regular Si-O bond near the boundary between an amorphous SiO₂ layer and its amorphous InGaZnO₄ underlayer (model 2), 2.1 Å into the amorphous SiO2 from interface 1, total charge 0, reaction: Si-O + NH3 → Si-NH2 + H-O | r²SCAN+rVV10 + transition-state theory with a kT/h prefactor (remark: one path at one site in one model; may include a change elsewhere in the stack; not checked against measurements) | log10 of the zero-point-corrected forward rate per second (at 125 °C): -10.5 | log10 of the zero-point-corrected forward rate per second (at 400 °C): -0.7 | log10 of the zero-point-corrected reverse rate per second (at 125 °C): -2.8 | log10 of the zero-point-corrected reverse rate per second (at 400 °C): 3.9
a regular O atom near the interface of amorphous HfO2 on amorphous InGaZn4O7, 5.5 Å into the amorphous HfO2 from interface 2, total charge +1, reaction: among the atoms of O-H, a step that breaks O-H, O-Hf, Hf-H and Hf-O and forms Ga-O, O-Hf, O-Hf, Hf-O, Hf-O, Hf-O and O-H | HSE06 + transition-state theory with a kT/h prefactor (remark: one path at one site in one model; a more direct path may be much lower; an end point may not be fully relaxed; not checked against measurements) | log10 of the zero-point-corrected forward rate per second (at 125 °C): 10.0 | log10 of the zero-point-corrected forward rate per second (at 400 °C): 11.4 | log10 of the zero-point-corrected reverse rate per second (at 125 °C): -7.1 | log10 of the zero-point-corrected reverse rate per second (at 400 °C): 1.3
N-Si2Ga dangling bond near the polar GaN/Si₃N₄ interfaces, 1.4 Å into the amorphous Si3N4 from interface 1, the Ga face, (0001), of GaN against Si3N4, total charge 0, reaction: N• + H2 → N-H + H | RPBE + transition-state theory with a kT/h prefactor (remark: one path at one site in one model; not checked against measurements) | log10 of the zero-point-corrected forward rate per second (at 125 °C): 6.4 | log10 of the zero-point-corrected forward rate per second (at 400 °C): 9.3 | log10 of the zero-point-corrected reverse rate per second (at 125 °C): 10.1 | log10 of the zero-point-corrected reverse rate per second (at 400 °C): 11.5
V_O defect in the interface region of Al₂O₃ on GaN(0001), 2.7 Å into the amorphous Al2O3 from interface 1, the Ga face, (0001), of GaN against Al2O3, total charge +1, reaction: H in the O vacancy → the vacancy + H on a nearby anion | HISS + transition-state theory with a kT/h prefactor (remark: one path at one site in one model; not checked against measurements) | log10 of the zero-point-corrected forward rate per second (at 125 °C): -15.5 | log10 of the zero-point-corrected forward rate per second (at 400 °C): -3.7 | log10 of the zero-point-corrected reverse rate per second (at 125 °C): 5.0 | log10 of the zero-point-corrected reverse rate per second (at 400 °C): 8.5
a Si dangling bond (backed by three Si) near the interface of Al2O3 on Si(001), 0.9 Å into the Si from interface 1, the upper (001) face of Si against Al2O3, total charge 0, reaction: Si-H + HF → Si-F + H2 | HSE06 + transition-state theory with a kT/h prefactor (remark: one path at one site in one model; the bonds that change differ from those named; not checked against measurements) | log10 of the zero-point-corrected forward rate per second (at 125 °C): -9.9 | log10 of the zero-point-corrected forward rate per second (at 400 °C): -0.4 | log10 of the zero-point-corrected reverse rate per second (at 125 °C): -10.4 | log10 of the zero-point-corrected reverse rate per second (at 400 °C): -0.6
O dangling bond (one Hf back-bond) near the a-HfO₂/1L-WSe₂ interface, 1.2 Å into the amorphous HfO2 from interface 1, total charge 0, reaction: O-H + H′2 → O-H′ + HH′ | r²SCAN+rVV10 + transition-state theory with a kT/h prefactor (remark: one path at one site in one model; more than one step, with one saddle converged; not checked against measurements) | log10 of the zero-point-corrected forward rate per second (at 125 °C): 2.5 | log10 of the zero-point-corrected forward rate per second (at 400 °C): 7.0 | log10 of the zero-point-corrected reverse rate per second (at 125 °C): 2.5 | log10 of the zero-point-corrected reverse rate per second (at 400 °C): 7.0
near-interfacial N-centered dangling bond (back-bond atoms: 2 Si) in a nitrided-SiO₂-on-Si(001) structure, 1.9 Å into the amorphous SiO2 from interface 2, total charge 0, reaction: N-H → bare N + H on a nearby anion | r²SCAN + transition-state theory with a kT/h prefactor (remark: one path at one site in one model; not checked against measurements) | log10 of the zero-point-corrected forward rate per second (at 125 °C): -24.5 | log10 of the zero-point-corrected forward rate per second (at 400 °C): -9.0 | log10 of the zero-point-corrected reverse rate per second (at 125 °C): 6.5 | log10 of the zero-point-corrected reverse rate per second (at 400 °C): 9.4
dangling bond on a Si atom back-bonded to two Si atoms and one O atom near the HfO₂/SiO₂/Si(001) interface (model 2), 0.5 Å into the Si from interface 1, the upper (001) face of Si against SiO2, total charge +1, reaction: Si-H + H on an anion → bare Si + H2 | r²SCAN + transition-state theory with a kT/h prefactor (remark: one path at one site in one model; the reactants have a lower arrangement; the same calculation in HSE06 missed its lab check) | log10 of the zero-point-corrected forward rate per second (at 125 °C): 5.6 | log10 of the zero-point-corrected forward rate per second (at 400 °C): 8.8
near-interface Si dangling-bond defect (two Ge neighbors, one O neighbor) in HfO₂/SiO₂/strained Si₀.₇₅Ge₀.₂₅(001) (lattice-matched in plane to Si), 0.4 Å into the Si0.75Ge0.25 from interface 4, the lower (001) face of Si0.75Ge0.25 against SiO2, total charge 0, reaction: Si-H → H in one of that atom's back bonds | r²SCAN + transition-state theory with a kT/h prefactor (remark: one path at one site in one model; the same calculation in HSE06 missed its lab check) | log10 of the zero-point-corrected forward rate per second (at 125 °C): -10.3 | log10 of the zero-point-corrected forward rate per second (at 400 °C): -0.6
an O vacancy near the interface of Al2O3 on cation-terminated In0.5Ga0.5As(001), 0.1 Å into the In0.5Ga0.5As from interface 1, the upper cation-terminated (001) face of In0.5Ga0.5As against Al2O3, total charge 0, reaction: the O vacancy + H2 → 2 H on its cations | RPBE + transition-state theory with a kT/h prefactor (remark: one path at one site in one model; an end point may not be fully relaxed; not checked against measurements) | log10 of the zero-point-corrected forward rate per second (at 125 °C): -12.4 | log10 of the zero-point-corrected forward rate per second (at 400 °C): -1.8
regular O site near the interface between amorphous InGaZn₄O₇ and amorphous Al₂O₃ on top of it, 5.1 Å into the amorphous Al2O3 from interface 2, total charge +1, reaction: O-H → H on another O, sought towards the channel's middle | HSE06 + transition-state theory with a kT/h prefactor (remark: one path at one site in one model; not checked against measurements) | log10 of the zero-point-corrected forward rate per second (at 125 °C): -6.0 | log10 of the zero-point-corrected forward rate per second (at 400 °C): 1.9
N3≡Ga• dangling bond near the SiO₂/GaN polar-face interfaces, 0.7 Å into the GaN from interface 1, the Ga face, (0001), of GaN against SiO2, total charge 0, reaction: among the atoms of Ga• + HCl, a step that breaks O-H and forms Ga-Cl | HISS + transition-state theory with a kT/h prefactor (remark: one path at one site in one model; a more direct path may be much lower; an end point may not be fully relaxed; no saddle lies above both ends; not checked against measurements) | log10 of the zero-point-corrected forward rate per second (at 125 °C): 2.1 | log10 of the zero-point-corrected forward rate per second (at 400 °C): 6.7
oxygen vacancy near the a-HfO₂/a-InGaZnO₄ interface, 0.7 Å into the amorphous HfO2 from interface 2, total charge +2, reaction: H in the O vacancy + H on a nearby anion → the vacancy + H2 | HSE06 + transition-state theory with a kT/h prefactor (remark: one path at one site in one model; the reactants have a lower arrangement; not checked against measurements) | log10 of the zero-point-corrected forward rate per second (at 125 °C): 8.3 | log10 of the zero-point-corrected forward rate per second (at 400 °C): 10.4
silicon dangling bond with two N neighbors and one O neighbor, near the interface between Si(001) and Si₂N₂O, 3.5 Å into the amorphous Si2N2O from interface 1, total charge 0, reaction: Si-H + H′2 → Si-H′ + HH′ | RPBE + transition-state theory with a kT/h prefactor (remark: one path at one site in one model; not checked against measurements) | log10 of the zero-point-corrected forward rate per second (at 125 °C): -10.2 | log10 of the zero-point-corrected forward rate per second (at 400 °C): -0.5 | log10 of the zero-point-corrected reverse rate per second (at 125 °C): -18.9 | log10 of the zero-point-corrected reverse rate per second (at 400 °C): -5.7
N-Ga2Al dangling bond near the polar Al₀.₂₅Ga₀.₇₅N/Si₃N₄ interfaces, 0.8 Å into the Al0.25Ga0.75N from interface 2, the N face, (000-1), of Al0.25Ga0.75N against Si3N4, total charge 0, reaction: N• + H2 → N-H + H | HSE06 + transition-state theory with a kT/h prefactor (remark: one path at one site in one model; the released atom ends up bonded, not free; more than one step, with one saddle converged; not checked against measurements) | log10 of the zero-point-corrected forward rate per second (at 125 °C): 9.1 | log10 of the zero-point-corrected forward rate per second (at 400 °C): 10.9 | log10 of the zero-point-corrected reverse rate per second (at 125 °C): 4.1 | log10 of the zero-point-corrected reverse rate per second (at 400 °C): 7.9
SiO₂/Si₀.₇₅Ge₀.₂₅(001) strained to Si, Si dangling bond (backed by two Si and one Ge, a model of the Pb1 centre) near the interface, 1.0 Å into the Si0.75Ge0.25 from interface 1, total charge 0, reaction: Si-H + H2O → Si-OH + H2 | r²SCAN+rVV10 + transition-state theory with a kT/h prefactor (remark: one path at one site in one model; not checked against measurements) | log10 of the zero-point-corrected forward rate per second (at 125 °C): -11.2 | log10 of the zero-point-corrected forward rate per second (at 400 °C): -1.1
Si₄O₅N₂/Si(001), Si dangling bond (backed by three Si, a centre of the Pb family) near the interface, 0.9 Å into the Si from interface 1, total charge 0, reaction: Si-H → bare Si + H on a nearby anion | r²SCAN + transition-state theory with a kT/h prefactor (remark: one path at one site in one model; the same calculation in HSE06 missed its lab check) | log10 of the zero-point-corrected forward rate per second (at 125 °C): -11.3 | log10 of the zero-point-corrected forward rate per second (at 400 °C): -1.2 | log10 of the zero-point-corrected reverse rate per second (at 125 °C): 6.4 | log10 of the zero-point-corrected reverse rate per second (at 400 °C): 9.3
intact In–O bond near the amorphous HfO₂/amorphous In₂O₃ interface, 1.1 Å into the amorphous In2O3 from interface 2, total charge 0, reaction: In-O + H2 → In-H + H-O | HSE06 + transition-state theory with a kT/h prefactor (remark: one path at one site in one model; an end point may not be fully relaxed; not checked against measurements) | log10 of the zero-point-corrected forward rate per second (at 125 °C): 10.8 | log10 of the zero-point-corrected forward rate per second (at 400 °C): 11.9 | log10 of the zero-point-corrected reverse rate per second (at 125 °C): 5.5 | log10 of the zero-point-corrected reverse rate per second (at 400 °C): 8.8
an O vacancy near the interface of amorphous HfO2 on amorphous InGa3Zn2O8, 6.3 Å into the amorphous InGa3Zn2O8 from interface 1, total charge +1, reaction: H in the O vacancy → the vacancy + H on a nearby anion | HISS + transition-state theory with a kT/h prefactor (remark: one path at one site in one model; not checked against measurements) | log10 of the zero-point-corrected forward rate per second (at 125 °C): -3.4 | log10 of the zero-point-corrected forward rate per second (at 400 °C): 3.5
V_O near the amorphous-Al₂O₃/ZnO(112̄0) interface, 2.3 Å into the ZnO from interface 1, total charge +1, reaction: H in the O vacancy → the vacancy + H on a nearby anion | HSE06 + transition-state theory with a kT/h prefactor (remark: one path at one site in one model; not checked against measurements) | log10 of the zero-point-corrected forward rate per second (at 125 °C): -6.9 | log10 of the zero-point-corrected forward rate per second (at 400 °C): 1.4
O dangling bond (backed by one Si) near the interface of SiO2 on the polar faces of 4H-SiC, 3.3 Å into the amorphous SiO2 from interface 1, the Si face, (0001), of 4H-SiC against SiO2, total charge 0, reaction: O-H → bare O + H on a nearby anion | RPBE + transition-state theory with a kT/h prefactor (remark: one path at one site in one model; not checked against measurements) | log10 of the zero-point-corrected forward rate per second (at 125 °C): -16.8 | log10 of the zero-point-corrected forward rate per second (at 400 °C): -4.5
oxygen vacancy near the a-La₂O₃/a-SiO₂ interface, 3.1 Å into the amorphous La2O3 from interface 1, total charge +1, reaction: H in the O vacancy → the vacancy + H on a nearby anion | HISS + transition-state theory with a kT/h prefactor (remark: one path at one site in one model; a lower spin state wasn't relaxed; not checked against measurements) | log10 of the zero-point-corrected forward rate per second (at 125 °C): -24.4 | log10 of the zero-point-corrected forward rate per second (at 400 °C): -8.9
oxygen vacancy near the a-Al₂O₃/a-In₃GaZn₂O₈ interface, 1.3 Å into the amorphous In3GaZn2O8 from interface 1, total charge +1, reaction: H in the O vacancy → the vacancy + H on a nearby anion | r²SCAN + transition-state theory with a kT/h prefactor (remark: one path at one site in one model; not checked against measurements) | log10 of the zero-point-corrected forward rate per second (at 125 °C): -4.8 | log10 of the zero-point-corrected forward rate per second (at 400 °C): 2.7 | log10 of the zero-point-corrected reverse rate per second (at 125 °C): 2.7 | log10 of the zero-point-corrected reverse rate per second (at 400 °C): 7.1
an O vacancy near the interface of amorphous Al2O3 on amorphous InGa3Zn2O8, 1.7 Å into the amorphous InGa3Zn2O8 from interface 2, total charge 0, reaction: the O vacancy + H2 → 2 H on its cations | RPBE + transition-state theory with a kT/h prefactor (remark: one path at one site in one model; more than one step, with one saddle converged; not checked against measurements) | log10 of the zero-point-corrected forward rate per second (at 125 °C): -1.0 | log10 of the zero-point-corrected forward rate per second (at 400 °C): 4.9 | log10 of the zero-point-corrected reverse rate per second (at 125 °C): -0.2 | log10 of the zero-point-corrected reverse rate per second (at 400 °C): 5.4
oxygen vacancy near the a-HfO₂/a-SiO₂ interface, 1.5 Å into the amorphous SiO2 from interface 1, total charge +2, reaction: H in the O vacancy + H on a nearby anion → the vacancy + H2 | HISS + transition-state theory with a kT/h prefactor (remark: one path at one site in one model; more than one step, with one saddle converged; the reactants have a lower arrangement; not checked against measurements) | log10 of the zero-point-corrected forward rate per second (at 125 °C): -1.4 | log10 of the zero-point-corrected forward rate per second (at 400 °C): 4.6
O vacancy near the interface of SiO2 on relaxed Si0.25Ge0.75(001), 0.1 Å into the Si0.25Ge0.75 from interface 1, total charge 0, reaction: Si-Si + H2O → Si-OH + H-Si | HSE06 + transition-state theory with a kT/h prefactor (remark: one path at one site in one model; not checked against measurements) | log10 of the zero-point-corrected forward rate per second (at 125 °C): -12.9 | log10 of the zero-point-corrected forward rate per second (at 400 °C): -2.1 | log10 of the zero-point-corrected reverse rate per second (at 125 °C): -10.3 | log10 of the zero-point-corrected reverse rate per second (at 400 °C): -0.6
Si dangling bond back-bonded to one Ge, one O and one Si near the interface of HfO₂/SiO₂ on Si₀.₅Ge₀.₅(001) pseudomorphically strained to Si, 0.4 Å into the Si0.5Ge0.5 from interface 4, the lower (001) face of Si0.5Ge0.5 against SiO2, total charge 0, reaction: Si-H → bare Si + H in a nearby bond | HISS + transition-state theory with a kT/h prefactor (remark: one path at one site in one model; the bonds that change differ from those named; the same calculation in HSE06 missed its lab check) | log10 of the zero-point-corrected forward rate per second (at 125 °C): -25.8 | log10 of the zero-point-corrected forward rate per second (at 400 °C): -9.8 | log10 of the zero-point-corrected reverse rate per second (at 125 °C): -0.1 | log10 of the zero-point-corrected reverse rate per second (at 400 °C): 5.4
a regular Si-O bond near the interface of amorphous ZrO2 on amorphous SiO2, 1.4 Å into the amorphous SiO2 from interface 1, total charge 0, reaction: Si-O + H2 → Si-H + H-O | r²SCAN + transition-state theory with a kT/h prefactor (remark: one path at one site in one model; not checked against measurements) | log10 of the zero-point-corrected forward rate per second (at 125 °C): -38.7 | log10 of the zero-point-corrected forward rate per second (at 400 °C): -17.4
C dangling bond (backed by three C) near the interface of SiO2 on diamond(111), 0.7 Å into the diamond from interface 1, total charge 0, reaction: C• + H2 → C-H + H | r²SCAN+rVV10 + transition-state theory with a kT/h prefactor (remark: one path at one site in one model; not checked against measurements) | log10 of the zero-point-corrected forward rate per second (at 125 °C): 6.1 | log10 of the zero-point-corrected forward rate per second (at 400 °C): 9.1 | log10 of the zero-point-corrected reverse rate per second (at 125 °C): 7.8 | log10 of the zero-point-corrected reverse rate per second (at 400 °C): 10.1
N dangling bond (backed by two Si) near the interface of Si₃N₄ on Si(001), 0.1 Å into the amorphous Si3N4 from interface 1, total charge +1, reaction: N-H → bare N + H in a nearby bond | HSE06 + transition-state theory with a kT/h prefactor (remark: one path at one site in one model; a carrier stays in the bands, so the reacting atoms have another charge; not checked against measurements) | log10 of the zero-point-corrected forward rate per second (at 125 °C): -17.0 | log10 of the zero-point-corrected forward rate per second (at 400 °C): -4.5 | log10 of the zero-point-corrected reverse rate per second (at 125 °C): 4.3 | log10 of the zero-point-corrected reverse rate per second (at 400 °C): 8.0